- otherwise H-covered Si(001)-2×1, cell's unreacted Si-H bonds (14, held in place) around the step Cl* + H* → HCl(g) (with one atom from each of two neighbouring top atoms that aren't dimerised (GeH-Cl and GeH-H); each site atom also has an outer H), 2.4 nm² cell: PBEsol Born charges (remark: not checked against measurements; the product may have lower forms; rough, from few k-points) total IR absorption intensity of these bonds' stretches in the step's product state (E-field along the surface normal) 185 km/mol